Calculated properties

Crystal & Case & Method & N-O internuclear distance for the bond broken in going from reactants to products [Å] & Mayer bond index of the N-O bond that the reaction cleaves & Separation of the ruthenium and oxygen atoms between which the reaction forms a bond [Å] & Bond order (Mayer) of the Ru–O bond formed on going from reactants to products \\
\hline
transition state of the gas-phase oxygen transfer Ru(cymene) + N2O → RuO(cymene) + N2 & triplet path, step 1 of 2; cymene: p-cymene & ωB97X-D3(BJ) & 1.24 & 1.51 & 3.29 & 0.08 \\